DFT results

| formula | case | functional | residual Hf vacancy count | residual O vacancy count | number of displaced atoms remaining (interstitial, off-site or antisite) | like-atom replacement count | final distance of the primary recoil atom from its original lattice site [Å] |
|---|---|---|---|---|---|---|---|
| HfO2 | recoil event initiated on the hafnium sublattice, monoclinic baddeleyite structure, axes a < b < c, β = 99°, bonded to 7 O, 192-atom cell at 0 K, kicked along [0.39 -0.19 -1], 57° from pointing at a bonded neighbour, on a line that passes 1.2 Å from the O atom 3.5 Å ahead, one trajectory after a recoil of 46.9 eV | r2SCAN molecular dynamics | 1 | 1 | 4 | 2 | 3.8 |